First-principles data

MnP-type PtSi ([010] axis strained uniaxially by -1%) was studied in WC, where its average DOS within approximately ±0.2 eV of the Fermi level equals 0.239 states/eV per atom. Ga1 Ti1 (P4/nmm, no. 129) was studied in LDA, where its average DOS within approximately ±0.2 eV of the Fermi level equals 0.953 states/eV per atom and its average Fermi velocity equals 2.612 10⁵ m/s. Within PBE, N4 Nb1 Ti3 (I4/mmm, no. 139) ((110) plane strained biaxially by +0.5%) is found to have an average DOS within approximately ±0.2 eV of the Fermi level of 0.451 states/eV per atom, an energy relative to the unstrained structure of 0.658 meV atom⁻¹ and a mean in-plane stress (negative in compression) of 2.788 GPa. A 2D sheet of Mo1 Re1 S4 was studied in WC, where its average DOS within approximately ±0.2 eV of the Fermi level equals 0.513 states/eV per atom. Te (Pm-3m, no. 221) was studied in PBE, where its average DOS within approximately ±0.2 eV of the Fermi level equals 0.548 states/eV per atom and its average Fermi velocity equals 15.99 10⁵ m/s. AgCuAl2 (R3m) was studied in AM05, where its average DOS within approximately ±0.2 eV of the Fermi level equals 0.294 states/eV per atom. Within PBEsol, Ti2CN (R-3m) (+2% biaxial strain in the (0001) plane) is found to have an average DOS within approximately ±0.2 eV of the Fermi level of 0.325 states/eV per atom, an average Fermi velocity of 5.959 10⁵ m/s, an energy relative to the unstrained structure of 13.90 meV atom⁻¹ and a mean in-plane stress (negative in compression) of 11.52 GPa. Within PBEsol, Co2 Mn3 Pt1 Sb3 (P3m1, no. 156) is found to have an average DOS within approximately ±0.2 eV of the Fermi level of 0.436 states/eV per atom, a DOS spin polarization near EF of 81.95 % and a highest spin moment of any atom of 3.441 μ_B. hexagonal MoP was studied in r²SCAN, where its average DOS within approximately ±0.2 eV of the Fermi level equals 0.359 states/eV per atom and its average Fermi velocity equals 6.635 10⁵ m/s. Ta3Al5 (Pmmm) (+2% biaxial strain in the (001) plane) was studied in PBEsol, where its average DOS within approximately ±0.2 eV of the Fermi level equals 0.559 states/eV per atom. Within LDA (VWN), Ni1 Si2 Ta1 (Pmn2_1, no. 31) is found to have an average DOS within approximately ±0.2 eV of the Fermi level of 0.562 states/eV per atom. Within r²SCAN, O1 Pd1 (F-43m, no. 216) is found to have an average DOS within approximately ±0.2 eV of the Fermi level of 1.571 states/eV per atom and an average Fermi velocity of 3.084 10⁵ m/s. Within PBEsol, Co2 Fe1 Ni1 (Cmmm, no. 65) is found to have an average DOS within approximately ±0.2 eV of the Fermi level of 0.919 states/eV per atom, an average Fermi velocity of 2.972 10⁵ m/s, a DOS spin polarization near EF of -67.60 % and a highest spin moment of any atom of 2.596 μ_B. Within r²SCAN, rutile PtO2 (remark: doubtful) is found to have an average DOS within approximately ±0.2 eV of the Fermi level of 0.350 states/eV per atom. Within PBE, L12 FePd3 (Pm-3m, no. 221) is found to have an average DOS within approximately ±0.2 eV of the Fermi level of 0.851 states/eV per atom, an average Fermi velocity of 3.091 10⁵ m/s, a DOS spin polarization near EF of -46.51 % and a highest spin moment of any atom of 3.200 μ_B. In experiments on FePd3 (Pm-3m), the ordered moment is 2.73 μB (AuCu3 type, for Fe, literature value, atomic order possibly incomplete). Within PBEsol, Co1 Cu2 Ga1 (P4mm, no. 99) (fixed CoCu2Al cell) is found to have an average DOS within approximately ±0.2 eV of the Fermi level of 0.531 states/eV per atom, an average Fermi velocity of 3.760 10⁵ m/s, a DOS spin polarization near EF of 9.49 % and a highest spin moment of any atom of 0.266 μ_B.